First-principles data

With PBE, we obtain for zinc blende SiC a lattice constant a of 4.378 Å, a density of 3.174 g/cm³, a mean distance to the nearest neighbour of 1.896 Å and a shortest distance between two atoms other than H of 1.896 Å. When SiC (F-43m) is measured, a = 4.349 Å (β (cubic)) and the density is 3.2 g/cm³ (cubic, 298 K).
Calculations on K2TaNbO6 (P4/mmm) with PBEsol yield a lattice constant a of 3.986 Å and a lattice constant c of 7.973 Å.
Calculations on TiNb3Mo2C3 (P3m1) with PBE yield a lattice constant a of 3.095 Å and a lattice constant c of 14.54 Å.
Calculations on monoclinic Sn₆Al₂Si₁₃Ge₂₁ (Cm, #8) (close pair) with r2SCAN yield a lattice constant a of 7.003 Å, a lattice constant b of 12.12 Å, a lattice constant c of 23.32 Å and a shortest distance between the two Al atoms of 3.849 Å.